Computed values

1. amorphous form of InGaZnO<sub>4</sub>, O atom (bonded to 1 In and 3 Zn; 2.68 Å from the defect) at an O vacancy (charge 0; the missing O was bonded to 1 In and 3 Zn; nearest metals Zn at 1.6 Å, In at 1.7 Å, Zn at 1.8 Å, Zn at 2.8 Å and Zn at 3.3 Å): r2SCAN (remark: such values missed their lab check; a learned potential made the glass; includes a lasting rearrangement of the glass) ¹⁷O quadrupole coupling constant (C_Q) 3.60 MHz, quadrupole asymmetry parameter η 0.29
2. O-covered Al(111) at a coverage of 14.5 O atoms/nm², starting from the clean surface, reaction O(g) → O(surface), in-plane supercell area: 0.83 nm2: RPBE//r²SCAN+rVV10 (remark: r2SCAN+rVV10 missed its lab check) integral reaction energy at this coverage, averaged from zero coverage -7.15 eV
3. clean (110) surface of molybdenum, surface Mo atom (bonded to 10 Mo, and to N of the adsorbate; level with the adsorbate-free surface's top heavy atom) beside reacted trisilylamine (split into H7NSi3 (on Mo) and 2 × H (on Mo)), surface concentration Γ = 0.89 nm⁻²: r²SCAN ΔSCF on r²SCAN+rVV10 geometries (remark: its lab check passed, but had no case like this; other products may be lower) binding energy of the Mo 3d5/2 photoemission line (zero at the Fermi level, calibrated using one measured line) 227.79 eV, binding energy offset of the molybdenum 3d5/2 photoemission peak from the substrate's own peak -0.11 eV, initial-state contribution to the Mo 3d5/2 core-level shift relative to the substrate peak 0.01 eV, Mo 3d5/2 core-level shift from the substrate line (final-state part only) -0.12 eV
4. Si-C bond breaking in the SiF<sub>3</sub>-CH(SiH<sub>3</sub>)<sub>2</sub> model cluster for SiC or SiCO (etchant: HF, solvent: water), 3 additional explicit water molecules, 1 M etchant, associative mechanism: ωB97M-V/SMD//B3LYP-D4 (remark: this method missed its lab check) ΔE‡_elec(gas) contribution to ΔG‡ (25 °C) 105.2 kJ mol⁻¹, implicit solvation term in ΔG‡ (25 °C) -10.4 kJ mol⁻¹, ZPE contribution to ΔG‡ at 25 °C -1.4 kJ mol⁻¹, thermal contribution to the activation enthalpy (excluding zero-point energy) at 25 °C -0.8 kJ mol⁻¹, entropic component of the activation free energy (−TΔS, 25 °C) 55.9 kJ mol⁻¹
5. gas-phase bond fission of InF<sub>2</sub>Br yielding InF<sub>2</sub> + Br: B2GP-PLYP-D3(BJ)//ωB97X-D3(BJ) (remark: not checked against measurements) bond dissociation energy (BDE) at 0 K 3.11 eV
6. gas-phase dissociative ionization e⁻ + TiMeF2 → TiF2 + CH3⁺ + 2 e⁻: ωB97M-V//ωB97X-D3(BJ) (remark: not checked against measurements) thermodynamic threshold (T = 0 K) 12.50 eV
7. Zr(NEtMe)4 adsorbed on bare Cu2O(111), non-dissociative adsorption, θ = 0.81 nm⁻²: ωB97M-V//r²SCAN+rVV10 (remark: not checked against measurements; the surface is metastable, as it has a lower form) adsorption energy, negative when adsorption is favourable -3.61 eV
8. α-cristobalite SiO2(101) with 4.9 single silanols per nm², etch step (*NH)(*O)2SiF + HF(g) + H2O(g) → (*NH)(*O)SiF2 + *OH + H2O(g) (HF breaking the Si-O back bond, with H2O as the proton's relay; NH in place of one of the site's O neighbours), 1.63 nm² cell: HSE06-D3(BJ)//r²SCAN+rVV10 (remark: r2SCAN+rVV10 missed its lab check on barriers) activation energy E<sub>a</sub> with respect to the adsorbed reactant state 1.25 eV, ΔE<sub>TS</sub> vs. isolated reactants 0.07 eV, reverse barrier from the adsorbed products 0.50 eV
9. hydroxylated alpha-Al<sub>2</sub>O<sub>3</sub> (0001) surface with 15.3 bridging OH groups per square nanometre, reaction O-H* + O-MoCl4* → (O)2MoCl3* + HCl (later ligand exchange; following O-H* + MoCl5 → O-MoCl4* + HCl; the grafted Mo is bonded to one O of the surface), 1.37 nm² simulation cell: RPBE//r²SCAN+rVV10 (remark: r2SCAN+rVV10 missed its lab check on barriers) ΔE‡ 1.28 eV
10. clean TiN(100), surface N atom (bonded to 5 Ti, and to Al of the adsorbate; 0.2 Å above the adsorbate-free surface's top heavy atom) beside intact adsorbed AlCl3, surface concentration Γ = 0.86 nm⁻²: RPBE ΔSCF on r²SCAN+rVV10 geometries (remark: its lab check passed, but had no case like this) binding energy of the N 1s photoemission line (zero at the Fermi level, calibrated using one measured line) 397.31 eV, binding energy offset of the nitrogen 1s photoemission peak from the substrate's own peak 0.09 eV
11. SiO2 on Si3N4, O atom (bonded to 2 Si at 1.67 to 1.68 Å and 1 Na at 2.56 Å; bonded to the added Na; 4.1 Å into the amorphous SiO2 from the interface) at interstitial Na (charge +1; 2.9 Å into the amorphous SiO2 from the interface) in a stack: HSE06 (remark: one small model of the interface) ground-state O partial charge from intrinsic atomic orbitals -0.93 e
12. interstitial H in amorphous In-Ga-Zn oxide (In:Ga:Zn = 2:1:3): HSE06 (relaxed in HSE06) (remark: a learned potential made the glass; not checked against measurements; the RPA puts such levels lower in energy; some of its traps are shallow in r2SCAN, and may ionise in a larger cell) sample-to-sample standard deviation of the ε(+1/-1) charge transition level, each charge state at its most stable site 0.27 eV
13. amorphous multicomponent oxide with In, Ga and Zn cations in a mole ratio of 1:1:4, O atom (bonded to 1 In and 3 Zn; 3.82 Å from the defect) at interstitial H (charge -1; as a hydroxyl; nearest metals Zn at 2.5 Å, Zn at 2.5 Å, Zn at 2.5 Å, Zn at 2.6 Å and Zn at 3.1 Å): HSE06 on r²SCAN geometries (remark: such values missed their lab check; a learned potential made the glass; metals trap two of the electrons, and in HSE06 such forms are almost never as stable as charge +1) ¹⁷O quadrupole coupling constant (C_Q) 1.40 MHz
14. AbA BcB-stacked WSe<sub>2</sub> bilayer at 0° twist, biaxial strain ε = +1%, site order: bottom to top, uppercase = anion: optB86b-vdW (remark: not checked against measurements) potential step (top vacuum minus bottom vacuum) -54.5 mV, interlayer shear phonon frequency with the layers treated as rigid 14.9 cm^-1, rigid-layer breathing mode frequency 25.2 cm^-1, splitting between the two highest valence bands at K 62 meV, average electrostatic potential at the top-layer atoms relative to the bottom-layer atoms -53.0 mV
15. In<sub>3</sub>Pd<sub>2</sub> (space group P-3m1), (11-20) surface orientation, in-plane transport direction orthogonal to [0001], no grain boundaries, purely diffuse surface scattering: r²SCAN + a Boltzmann size-effect model (remark: not checked against measurements; its bulk resistivity comes from a calculation that missed its lab check) electrical resistivity as a 5 nm thin film at 295 K 16.7 μΩ·cm, electrical resistivity as a 10 nm thin film at 295 K 12.8 μΩ·cm, electrical resistivity as a 20 nm thin film at 295 K 10.5 μΩ·cm
16. Mo/N-terminated β-Mo<sub>2</sub>N(001) with adsorbed CH<sub>3</sub>NH<sub>2</sub>: r²SCAN+rVV10//rev-vdW-DF2 (remark: the same calculation in rev-vdW-DF2 missed its lab check on binding energies) Gibbs free energy change on adsorption (harmonic) at 200 °C and 10 Pa -0.29 eV, Gibbs free energy change on adsorption (harmonic) at 300 °C and 10 Pa -0.05 eV, Gibbs free energy change on adsorption (harmonic) at 400 °C and 10 Pa 0.20 eV
17. Nb (space group Im-3m), Nb migration by the vacancy mechanism, path: a nearest-neighbour hop: PBEsol (remark: this method makes the host too soft in shear; an unconfirmed saddle; this method missed its lab check) activation energy for migration under hydrostatic strain, volume change -1.5% 0.410 eV, activation energy for migration under hydrostatic strain, volume change +1.5% 0.414 eV, migration energy at -2% biaxial strain in the (110) plane for the most favorable orientation 0.315 eV, migration energy at +2% biaxial strain in the (110) plane for the most favorable orientation 0.347 eV, migration energy at -1% strain under uniaxial stress along [100], most favorable orientation 0.401 eV, migration energy at +1% strain under uniaxial stress along [100], most favorable orientation 0.400 eV
18. aqueous cleavage of the Si-O bond of Si(OSiH3)2(CH3)-OSiH3 (a cluster model of a low-k organosilicate) by acetic acid, 3 extra explicit H2O, [etchant] = 1 M, direct route, no adduct: ωB97M-V/SMD//B3LYP-D4 (remark: this method missed its lab check) E<sub>el</sub>(reactant complex) − E<sub>el</sub>(separated reactants) -39.5 kJ mol⁻¹, electronic energy of the transition state relative to the separated reactants (Si-O forms, Si-O breaks and 4 H transfers) 34.5 kJ/mol, E<sub>elec</sub>(PC) rel. to isolated reactants -4.8 kJ mol⁻¹
19. Zn at the coincidence-site interface formed by joining Cu(111) to Ru(0001), one impurity atom per 0.72 nm², near-coincidence match of 13:12 surface cells, in-plane rotation 16.1°, misfit accommodated by straining the ruthenium -2.7% and -2.7%: PBEsol (remark: the same calculation in r2SCAN missed its lab check; an idealized interface, with no sites tried inside the Ru; the conductor would break within itself first) Δ(2γ_int) per solute atom in the Rice-Wang model, solute on the Ru fracture surface (negative = embrittling) 0.25 eV
20. (2×1) Si<sub>0.5</sub>Ge<sub>0.5</sub>(100) with one fluorine atom chemisorbed on each atom of the surface dimers, etch step (*Si)2SiF2 + HF(g) → (*Si)SiF3 + *SiH (HF breaking the Si-Si back bond; once the site has reacted with 1 F2), Si site with initial bond lengths Si–F 1.59 and 1.59 Å, Si–Si 2.33 and 2.34 Å, cleavage of the 2.34 Å bond, 1.22 nm² surface cell: HSE06-D3(BJ)//r²SCAN+rVV10 with a ωB97M-V cluster correction (remark: not checked against measurements; one random arrangement of the alloy) reactant adsorption energy (negative if bound) -0.43 eV, ΔE (separated reactants → product) -1.29 eV
21. cubic AsGa, point defect Er<sub>Ga</sub>: DD-RSH-CAM distance between Er and its nearest neighbor As in the 0 charge state 2.67 Å, Er off-site displacement, q = 0 0.22 Å
22. β-Si<sub>3</sub>N<sub>4</sub> (0001) surface with NH<sub>2</sub> and NH densities of 6.0 and 6.0 nm⁻², respectively, reaction N-H* + SiH3(NSi2H6) → N-SiH2(NSi2H6)* + H2 (first ligand exchange), 1.50 nm² simulation cell: transition-state theory on ωB97M-V//r²SCAN+rVV10 with a CCSD(T) cluster correction (remark: r2SCAN+rVV10 missed its lab check on barriers) log10(k/s⁻¹) from the adsorbed state at 300 °C -1.1, log10(k/s⁻¹) from the adsorbed state at 400 °C 0.6
23. gas-phase reaction Sb(iBu)3 → SbH(iBu)2 + Me2C=CH2: ωB97M(2)//PBE0-D3(BJ) (remark: not checked against measurements) enthalpy of activation, ΔH‡, at T = 298 K for one step 261.5 kJ mol⁻¹
24. reaction Co(EtCp)2* → Co(cyclo[C(CHCH3)CHCHCHCH])(EtCp)* + H* on Al/Co-terminated CoAl(110) precovered with 1.9 CH3CH(CH2)CH3 per nm², periodic surface cell of 1.6 square nanometres: harmonic transition-state theory on r²SCAN+rVV10//rev-vdW-DF2 (remark: the same calculation in rev-vdW-DF2 missed its lab check on clean surfaces' barriers; the energy of spin polarization is rev-vdW-DF2's; the program warned about an electronic state; the slab's lower magnetic state isn't used; may be too fast, as any rise to the separated fragments isn't counted) log10 of the forward rate constant in s⁻¹ at 200 °C 6.7, log10 of the forward rate constant in s⁻¹ at 300 °C 7.8, log10 of the forward rate constant in s⁻¹ at 400 °C 8.7
25. a-SiC:H with 42 at.% H (modeled as Si<sub>40</sub>C<sub>44</sub>H<sub>60</sub>), one Cl2 molecule, at the minimum-energy site of one simulation cell, centre 2.26 Å from the closest atom of the guest-free glass, closest contact Cl···H = 2.22 Å: r²SCAN+rVV10 (remark: not checked against measurements; the glass is a bond-switching model; for the intact gas, which may also react with the glass) solution energy E<sub>sol</sub> (gas-phase reference, negative = bound) 0.48 eV, ZPE correction to the solution energy 0.04 eV
26. amorphous multicomponent oxide with In, Ga and Zn cations in a mole ratio of 1:2:1, O atom (bonded to 1 In and 2 Ga at 1.90 to 2.06 Å), non-defective cell, melt-quench realization 2: HSE06 on r²SCAN geometries (remark: such values missed their lab check; a learned potential made the glass) ¹⁷O quadrupole coupling constant (C_Q) 4.75 MHz
27. tBuCOOH adsorbed on bare θ-TaN(0001), ending in Ta, non-dissociative adsorption, θ = 1.12 nm⁻²: rev-vdW-DF2 (remark: the surface is metastable, as it has a lower form; at best metastable, as a reacted form is lower in r2SCAN+rVV10) shortest bond length between an C atom of the adsorbate and an Ta atom of the surface 2.21 Å
28. cubic BN, point defect N<sub>i</sub>, charge -1, atom: B with 4 N at 1.39 to 1.63 Å, 1.4 Å from the defect: r²SCAN ΔSCF (remark: such values missed their lab check, which had only other elements) ΔBE(B 1s) vs. defect-free bulk -1.71 eV, B 1s BE shift due to initial-state effects, relative to the perfect lattice -1.75 eV, core-hole screening component of the boron 1s XPS chemical shift vs. the defect-free crystal 0.04 eV
29. wurtzite GaN with Lu on 41.7% of the cation sites, stress-free, one quasi-random Ga28Lu20N48 cell, single domain: r²SCAN+rVV10 clamped-ion contribution to the piezoelectric constant e33 -0.77 C/m2, ionic contribution to the piezoelectric coefficient e33 2.65 C/m2, clamped-ion elastic stiffness C33 332 GPa
30. wurtzite GaN (space group P6<sub>3</sub>mc), Si<sub>Ga</sub>-Vac<sub>Ga</sub> associate, charge 0, spin 1, about C1 symmetry, nucleus: N with 3 Ga at 1.92 to 1.93 Å, with the most spin: HSE06 (remark: the ground state is unsure) p contribution to the site's PAW-sphere spin magnetisation 0.539 electrons
31. fragmentation of adsorbed CH<sub>2</sub>NH into CH<sub>2</sub> and NH adspecies on Al-terminated Al<sub>3</sub>Ta(110): r²SCAN+rVV10//rev-vdW-DF2 (remark: not checked against measurements) ΔE<sub>r</sub> (each adsorbed species calculated separately) -0.95 eV
32. D022 Al<sub>3</sub>V (space group I4/mmm), single-crystalline D0_22 phase, (111) top surface, I ∥ [1-10], specularity parameter p = 0 at all surfaces: r²SCAN + a Boltzmann size-effect model (remark: not checked against measurements; its bulk resistivity comes from a calculation that missed its lab check) electrical resistivity as a 5 nm thin film at 295 K 143 μΩ·cm, electrical resistivity as a 10 nm thin film at 295 K 97.2 μΩ·cm, electrical resistivity as a 20 nm thin film at 295 K 70.1 μΩ·cm